DFT results

## cubic AlSb, nitrogen substituting for antimony, charge state -1, 1 unpaired electron
DFT-r2SCAN results
displacement of N from the lattice site: 0.02 Å